Q: What does DFT-PBE give for CaZn3Te4 in Amm2 (remark: doubtful)?
A: The mean electronic relative permittivity is 7.423 and the long-wavelength refractive index (mean over directions) is 2.724.

Task: estimate the PBE+D3(BJ) result for ScSbSe2Te in R3m, rhombohedral (remark: doubtful).
Answer: mean electronic relative permittivity 16.56 and long-wavelength refractive index (mean over directions) 4.069

Q: What does DFT-PBEsol give for MgCdSeTe in P3m1 (remark: doubtful)?
A: The mean electronic relative permittivity is 6.691 and the long-wavelength refractive index (mean over directions) is 2.587.

Q: What does DFT-PBE give for MgZn3O4 in Amm2, orthorhombic (-3% uniaxial strain along [010]) (remark: doubtful)?
A: The mean electronic relative permittivity is 4.195 and the long-wavelength refractive index (mean over directions) is 2.048.

Task: estimate the DFT-PBE result for CdZn3S2Se2 in P3m1, trigonal (at 2 GPa) (remark: doubtful).
Answer: mean electronic relative permittivity 6.768

Task: estimate the DFT-PBEsol result for gallium mononitride in P6_3/mmc, hexagonal.
Answer: mean electronic relative permittivity 8.450, long-wavelength refractive index (mean over directions) 2.907 and birefringence (extraordinary less ordinary index) 0.113
Experiment gives GaN (P63mc) an electronic permittivity of 5.47. Experiment gives GaN (wurtzite, P63mc) a refractive index of 2.6 (at 360 nm, near band-gap wavelength).

Task: estimate the r²SCAN+D3(BJ) result for In2NbSbO8 in Cm, monoclinic.
Answer: mean electronic relative permittivity 3.995 and long-wavelength refractive index (mean over directions) 1.999

Task: estimate the PBE+D3(BJ) result for Mg2PI in R3m, rhombohedral (remark: doubtful).
Answer: mean electronic relative permittivity 5.735

Q: What does DFT-PBEsol give for silicon(IV) oxide in P2_13, cubic?
A: The mean electronic relative permittivity is 2.213, the long-wavelength refractive index (mean over directions) is 1.488 and the birefringence (extraordinary less ordinary index) is 0.000.
Experimentally, SiO2 (amorphous) has an electronic permittivity of 2.25. Experimentally, SiO2 (quartz, P3121) has a refractive index of 1.544 (at 589 nm, birefringent) and a size of the birefringence of 0.00906 (single crystal, at 632.8 nm).

Task: estimate the DFT (r2SCAN) result for Zn2SSe in R3m, rhombohedral (at 3 GPa).
Answer: mean electronic relative permittivity 5.908

Q: What does DFT (LDA) give for Ruddlesden-Popper barium orthoplumbate in I4/mmm, tetragonal?
A: The mean electronic relative permittivity is 5.304 and the long-wavelength refractive index (mean over directions) is 2.303.

Task: estimate the DFT (LDA) result for InBN2 in P3m1, trigonal (remark: doubtful).
Answer: mean electronic relative permittivity 7.676 and long-wavelength refractive index (mean over directions) 2.771